Computed values

formula  space group  case  functional  remark  result
gas-phase reaction SiF2 → SiF + F  -  -  CCSD(T)//PBE0-D3(BJ)  -  reaction enthalpy at 298 K 640.8 kJ/mol
a-InGaZnO4 obtained at a quenching rate of 270 K ps⁻¹  -  In atom (bonded to 6 O at 2.07 to 2.55 Å), melt-quench model no. 3, without defects  r²SCAN with semicore states  such values missed their lab check, which had only other elements; a learned potential made the glass; the sign means little, as η is near 1  quadrupole coupling C_Q of ¹¹⁵In 276 MHz
cyclo[CCHCHCHCH] adsorbed on N/Ti-terminated TiN(100)  -  -  rev-vdW-DF2  -  net Bader charge on the adsorbate -0.98 e; work function change on adsorption (one adsorbate per 1.07 nm²) 0.79 eV; highest harmonic wavenumber of the adsorbate 3104 cm-1
(10-10) face of beta-Si3N4 bearing 4.5 NH2 and 4.5 NH species per square nanometre  -  surface N atom (bonded to 2 H and Si, and to Hf of the adsorbate; donating an H bond to Cl, donating an H bond to N; level with the adsorbate-free surface's top heavy atom; one of 2 alike) beside intact adsorbed HfCl4, coverage = 0.76/nm2  r²SCAN ΔSCF on r²SCAN+rVV10 geometries  its lab check passed, but had no case like this  core-level N 1s binding energy (from the vacuum level of the adsorbate-free surface, calibrated to one measured line) 402.73 eV; core-level N 1s binding-energy shift (relative to the substrate's own line) 1.38 eV; initial-state part of the N 1s shift (relative to the substrate's own line) 0.79 eV; final-state (screening) part of the N 1s shift (relative to the substrate's own line) 0.59 eV
Ru–CH3NC(CH3)NCH2 bond cleavage in adsorbed Ru(CH3NC(CH3)NCH2) on Ru(10-15), with both fragments staying adsorbed  -  -  r²SCAN+rVV10//rev-vdW-DF2  this method puts whole depositions too far uphill  reaction energy (each species adsorbed separately) -0.05 eV
monoclinic HfO2  P21/c  interstitial O, charge +2  DFT (r2SCAN)  -  Bader charge of O (one atom 2.8 Å from the defect's centre) -1.34 e; Bader charge of O (mean over 2 atoms 3.0 Å from the defect's centre) -1.35 e; Bader charge of Hf (mean over 2 atoms 3.0 Å from the defect's centre) 2.65 e; Bader charge of Hf (one atom 3.1 Å from the defect's centre) 2.63 e; Bader charge of O (mean over 2 atoms 3.2 Å from the defect's centre) -1.33 e; Bader charge of O (one atom 3.9 Å from the defect's centre) -1.33 e
CCC* ⟶ C2* + C* dissociation on the Si-terminated (111) facet of TiSi2 (C54 phase)  -  -  RPBE//rev-vdW-DF2  not checked against measurements; the surface itself rearranges  reaction energy (each species adsorbed separately) 0.08 eV
5-atom In cluster on hydroxylated α-Al2O3(0001), with 15.3 bridging OH per nm²  -  minimum-energy piled-up or vertical arrangement  r²SCAN+rVV10  -  shortest In-In distance within the cluster 2.86 Å; shortest distance to a surface O atom 2.40 Å; net Bader charge on the cluster 0.15 e; net Hirshfeld spin moment on the cluster 0.7 μB; adhesion energy against the free cluster frozen in this shape (positive if bound) 1.86 eV